Calculated properties

Calculations on rhombohedral AgAl (R-3m, rhombohedral) with r2SCAN meta-GGA yield a density of states within about 0.4 eV of the Fermi level of 0.256 states/eV per atom.
With DFT (PBEsol), we obtain for triclinic Pt<sub>7</sub>Ni<sub>4</sub> (P-1, triclinic) a density of states within about 0.4 eV of the Fermi level of 1.480 states/eV per atom, a spin polarisation near the Fermi level of -33.40 %, a shear modulus (Hill average) of 87.50 GPa, a Young's modulus (Hill average) of 235.7 GPa, a largest spin moment on one atom of 0.752 μB and a Poisson's ratio (Hill average) of 0.347.
With DFT (PBEsol), we obtain for zinc at the tin position in hexagonal NbNiSn (P6<sub>3</sub>/mmc, hexagonal) (1 in 12) a density of states within about 0.4 eV of the Fermi level of 0.833 states/eV per atom.
Calculations on a neutral vacant silicon site (next to 6 Au and 3 Y) in trigonal YAuSi (P31m, trigonal) (27-atom cell) with HSE06 hybrid DFT yield a density of states within about 0.4 eV of the Fermi level of 0.228 states/eV per atom.
Calculations on cubic Zr<sub>3</sub>Zn<sub>3</sub>N (Fd-3m, cubic) with r2SCAN+SOC yield a density of states within about 0.4 eV of the Fermi level of 0.604 states/eV per atom.
Calculations on cubic Nb<sub>6</sub>IrSn (Pm-3, cubic) with HSE03 yield a density of states within about 0.4 eV of the Fermi level of 0.862 states/eV per atom.
Calculations on tetragonal TiNi<sub>2</sub>Al<sub>5</sub> (I4/mmm, tetragonal) with DFT-LDA yield a density of states within about 0.4 eV of the Fermi level of 0.327 states/eV per atom.
With HSE06 hybrid DFT, we obtain for antimony at the silicon position (site 3 of 4) in orthorhombic TiNi<sub>3</sub>Si<sub>4</sub> (Pmc2<sub>1</sub>, orthorhombic) (12.5% Sb) a density of states within about 0.4 eV of the Fermi level of 0.309 states/eV per atom.
With MS-B86bl, we obtain for platinum at the silver position in cubic LaYAg<sub>2</sub> (Fm-3m, cubic) (1 in 16) a density of states within about 0.4 eV of the Fermi level of 0.816 states/eV per atom.
Calculations on ruthenium at the rhodium position in hexagonal RhCo<sub>4</sub> (P-6m2, hexagonal) (25% Ru) with DFT (PBEsol) yield a density of states within about 0.4 eV of the Fermi level of 1.121 states/eV per atom, a spin polarisation near the Fermi level of -25.10 %, a net spin moment of the cell of 26.84 μB and a largest spin moment on one atom of 1.847 μB.
Calculations on gold at the platinum position in L12 Pt<sub>3</sub>In (Pm-3m, cubic) (1 in 24) with r2SCAN+rVV10 yield a density of states within about 0.4 eV of the Fermi level of 0.647 states/eV per atom.
Calculations on a neutral vacant selenium site (next to 2 Hf and 1 Ta) in a sheet of HfZrTa<sub>2</sub>Se<sub>8</sub> (36-atom cell) with r2SCAN meta-GGA yield a density of states within about 0.4 eV of the Fermi level of 0.317 states/eV per atom.
Calculations on zinc at the gallium position in cubic Sc<sub>6</sub>Ga<sub>2</sub>N (Fm-3m, cubic) (1 in 8) with HSE12s yield a density of states within about 0.4 eV of the Fermi level of 0.755 states/eV per atom.
With DFT-LDA, we obtain for aluminum at the silicon position (site 1 of 3) in trigonal Ti<sub>3</sub>Mo<sub>2</sub>Si<sub>3</sub>C<sub>8</sub> (P3m1, trigonal) (16.7% Al) a density of states within about 0.4 eV of the Fermi level of 0.353 states/eV per atom.
Calculations on antimony at the palladium position (site 2 of 2) in TiAl3-type Pd<sub>3</sub>In (16.7% Sb) with r2SCAN meta-GGA yield a density of states within about 0.4 eV of the Fermi level of 0.370 states/eV per atom.
Calculations on tetragonal LaY<sub>2</sub>In<sub>9</sub> (P4/mmm, tetragonal) with DFT (PBEsol) yield a density of states within about 0.4 eV of the Fermi level of 0.440 states/eV per atom.
With DFT (PBEsol), we obtain for yttrium at the strontium position in tetragonal BaSr<sub>2</sub>Ca<sub>3</sub> (P4/mmm, tetragonal) (1 in 8) a density of states within about 0.4 eV of the Fermi level of 1.448 states/eV per atom.
With HSE06 hybrid DFT, we obtain for CaMnNiP₂ (I4̄m2, #119) a density of states within about 0.4 eV of the Fermi level of 0.245 states/eV per atom.
With r2SCAN+SOC, we obtain for strontium at the calcium position in hexagonal CaMg<sub>3</sub> (P6<sub>3</sub>/mmc, hexagonal) (1 in 12) a density of states within about 0.4 eV of the Fermi level of 0.554 states/eV per atom.
Calculations on boron at the carbon position (next to 1 Al and 3 W) in trigonal WAlC<sub>2</sub> (P3m1, trigonal) (1 in 18) with r2SCAN+rVV10 yield a density of states within about 0.4 eV of the Fermi level of 0.337 states/eV per atom.
Calculations on a neutral vacant nickel site (12-fold site) in triclinic Ni<sub>12</sub>P<sub>5</sub> (P-1, triclinic) (34-atom cell) with BEEF-vdW yield a density of states within about 0.4 eV of the Fermi level of 0.548 states/eV per atom.
With BEEF-vdW, we obtain for V2Cl3Br3 (P-62m) a density of states within about 0.4 eV of the Fermi level of 0.568 states/eV per atom, a spin polarisation near the Fermi level of 95.46 % and a largest spin moment on one atom of 1.903 μB.
Calculations on cadmium at the indium position (10-fold site) in hexagonal BaRh<sub>2</sub>In<sub>9</sub> (P6/mmm, hexagonal) (1 in 18) with r2SCAN meta-GGA yield a density of states within about 0.4 eV of the Fermi level of 0.239 states/eV per atom.
Calculations on Si substituting for Ge (9-fold site) in Ca5Ge3H (Fmmm) (1 in 12) with HISS yield a density of states within about 0.4 eV of the Fermi level of 0.405 states/eV per atom.